Computed values

[PBE0-D3(BJ)] gas-phase reaction [CoI2]2 → 2 CoI2 (remark: not checked against measurements; a ground state's spin is unsure; spin-orbit coupling is treated only roughly): dissociation enthalpy at 298 K = 138.4 kJ/mol, entropy change of the reaction at 298 K and 1 bar = 150 J/(mol K)
[r2SCAN+rVV10//rev-vdW-DF2] SiH2Br2 on Si-terminated h-MoSi2(10-11) (remark: the same calculation in rev-vdW-DF2 missed its lab check on binding energies): adsorption free energy in the harmonic approximation at 200 °C and 10 Pa = 0.74 eV, adsorption free energy in the harmonic approximation at 300 °C and 10 Pa = 0.99 eV, adsorption free energy in the harmonic approximation at 400 °C and 10 Pa = 1.22 eV
[ωB97X-D3(BJ)] gaseous ZrF4(thf), name: tetrafluoro(tetrahydrofuran)zirconium: Hirshfeld charge of the zirconium atom = 0.87 e, q_Hirshfeld per F atom = -0.29 e, Hirshfeld charge on the tetrahydrofuran ligand = 0.28 e
[transition-state theory on ωB97M-V//r2SCAN+rVV10 with a CCSD(T) cluster correction] amorphous SiO2 slab with an areal density of 4.1 OH per nm², etch step (*O)SiF3 + HCl(g) → *OH + SiClF3(g) (HCl breaking the last Si-O back bond; once the site has reacted with 2 HF), starting geometry around one Si atom: Si-F bonds of 1.57, 1.57 and 1.57 Å, Si-O bond of 1.59 Å, in a cell of 1.45 nm² (remark: r2SCAN+rVV10 missed its lab check on barriers; one patch of a glass that a learned potential made; one site of one small amorphous model; the surface is metastable, as it has a lower form): log10(rate/s⁻¹) per free site, from the gas at 1 Torr and 25 °C = -17.9, log10(rate/s⁻¹) per free site, from the gas at 1 Torr and 250 °C = -9.4, log10(rate/s⁻¹) per free site, from the gas at 1 Torr and 600 °C = -4.8, log10(k/s⁻¹) from the adsorbed state at 25 °C = -15.3, log10(k/s⁻¹) from the adsorbed state at 250 °C = -3.5, log10(k/s⁻¹) from the adsorbed state at 600 °C = 2.7
[r2SCAN+rVV10//rev-vdW-DF2] reaction RhF6(g) + 3 H2O(g) → Rh(s) + 3/2 O2(g) + 6 HF(g) (remark: this method missed its lab check, putting depositions too far uphill): reaction energy without zero-point or thermal corrections = 0.15 eV, Gibbs free energy of reaction at 200 °C and 1 bar partial pressure of each gas = -2.36 eV, Gibbs free energy of reaction at 300 °C and 1 bar partial pressure of each gas = -2.84 eV, Gibbs free energy of reaction at 400 °C and 1 bar partial pressure of each gas = -3.32 eV
[transition-state theory on RPBE] isolated W adatom on a pseudomorphic Pt monolayer on Ru(0001) (remark: not checked against measurements; the added element's arrangement is assumed; the prefactor is assumed, and may be tenfold off): single-path hopping rate in the most favourable direction at 25 °C = 7.2e+06 s⁻¹, single-path hopping rate in the most favourable direction at 100 °C = 1.4e+08 s⁻¹, single-path hopping rate in the most favourable direction at 250 °C = 4.5e+09 s⁻¹, single-path hopping rate in the most favourable direction at 400 °C = 3.3e+10 s⁻¹
[r2SCAN+rVV10] (110) surface of molybdenum carrying 0.9 Br per nm² on the terrace, etch step *MoBr3 + *Br → MoBr4(g) (the Mo is an adatom, and takes Br from the terrace), lateral cell area of 1.12 nm² (remark: not checked against measurements; the initial surface has a lower form; the open-shell product is less sure): net reaction energy after product desorption = 6.81 eV
[r2SCAN with semicore states] amorphous InGaZnO_x (In/Ga/Zn molar ratio 2/2/1), O atom (bonded to 2 Ga and 2 Zn at 1.87 to 2.12 Å), quenched, defect-free, sample ID 7 (remark: such values missed their lab check; a learned potential made the glass; the sign means little, as η is near 1): C_Q (e²qQ/h) of ¹⁷O = -3.21 MHz
[r2SCAN+rVV10] ZrO2:Gd (12.5 cat%) in the monoclinic P21/c phase with compensating V_O on 3.12% of sites, Zr28Gd4O62 SQS supercell, one configuration, matched to the polar phase's (111) plane at +2% biaxial strain, own lowest-energy orientation: density ρ = 6.195 g/cc, effective frequency of the polar phonons = 327 cm-1
[B2GP-PLYP-D3(BJ)//ωB97X-D3(BJ)] CH2⁺ + CHF2 + 2e⁻ fragmentation channel of gas-phase CHF2CH2 under electron impact, parent molecule: 2,2-difluoroethyl radical (remark: not checked against measurements): thermochemical threshold Eth(0 K) = 14.57 eV
[DD-PBE0] substitutional N at the O site in a-InGaZnO with In:Ga:Zn = 2:1:1, O site, first coordination shell in the undefected structure: 2 Ga (1.86, 1.90 Å) + 1 In (2.05 Å) (remark: a learned potential made the glass; not checked against measurements, and a related check on crystals missed; a single hole may be bound too weakly; one site in one model): effective correlation energy U = 0.95 eV
[r2SCAN+rVV10] Si0.5Ge0.5(100), with OH on each dimer's Si and H on its Ge, on alternate sides of the row, lateral cell area: 1.22 nm² (remark: one random arrangement of the alloy): slab highest occupied molecular orbital (HOMO) energy, E − E_vac = -4.72 eV, vacuum-referenced conduction band minimum (CBM) of the slab = -3.24 eV